Computed values

Within r2SCAN, ordered CaCd0.5Zn0.5S2 in I-42m is found to have a self-trapped hole level depth of 0.95 eV and a self-trapped hole (STH) binding energy of 0.19 eV.